{"compound": "orthorhombic KRbAg2O4", "space_group": "Amm2", "method": "hybrid DFT (HSE06)", "remark": "doubtful: it includes the strain energy of another functional's geometry", "mixing enthalpy with respect to Cmcm RbAgO2 and Cmcm KAgO2 [meV/atom]": 4.530}